bare Mo(110) slab, surface Mo atom (bonded to H and 10 Mo, and to C of the adsorbate; level with the adsorbate-free surface's top heavy atom) beside the adsorbed product of the step ZnEt* → Zn* + Et* (earlier: ZnEt2 dissociates at its bond to Et), coverage 0.89 × 10¹⁴ cm⁻² by RPBE ΔSCF on r²SCAN+rVV10 geometries (remark: its lab check passed, but had no case like this; the product may have lower forms) -> Mo 3d5/2 core-electron binding energy (CEBE) from EF on a scale anchored to one measured line 227.75 eV, Mo 3d5/2 core-level shift with respect to the substrate line -0.15 eV